We ran r2SCAN on Au4In (C2/m, #12) and found that its σ_abs/V for a small spherical nanoparticle in water at λ = 400–700 nm is 23 μm²/μm³ and its σ_abs/V for a small spherical nanoparticle in water at λ = 700–1350 nm is 2.2 μm²/μm³.
We ran r2SCAN on BaRuGa3 (Pm-3m, #221) and found that its Im ε_inter at ħω = 3 eV is 18 and its Im ε_inter at ħω = 5 eV is 6.7.
We ran r2SCAN on SrPd2SnP (P4/nmm, #129) and found that its per-atom electron population of the occupied Pd(4d) states is 9.3, its E_F-referenced center of mass of the occupied Pd 4d partial DOS is -3.44 eV, its per-atom electron population of the occupied Sn(5s) states is 1.4, its E_F-referenced center of mass of the occupied Sn 5s partial DOS is -7.62 eV, its per-atom electron population of the occupied Sn(5p) states is 2.9 and its E_F-referenced center of mass of the occupied Sn 5p partial DOS is -3.22 eV.
We ran r2SCAN on Y2HfIr2In3 (Amm2, #38) and found that its average volume per atom is 21.9 Å³/atom.
We ran r2SCAN+rVV10 on N2TeS2 (C2/m) and found that its hole mass along the b-axis is 0.70 m₀ and its hole effective mass along the a axis is 0.71 m₀.
We ran r2SCAN on Cu3NiS4 (I-42m) and found that its PDOS(E_F) of copper 3d orbitals per eV per atom of Cu is 0.54, its PDOS(E_F) of nickel 3d orbitals per eV per atom of Ni is 0.94 and its PDOS(E_F) of sulfur 3p orbitals per eV per atom of S is 0.75.
When LiCmF4 (I4_1/a, #88) is calculated with r2SCAN shifted to the HSE06 gap, the ordinary refractive index at 589 nm is 1.53 and the RI at 589 nm (along c) is 1.55.
When CdNiSnO4 (Imma, #74) is calculated with r2SCAN+U, the average on-site plus induced spin moment μ_s per Ni is 2 Bohr magnetons.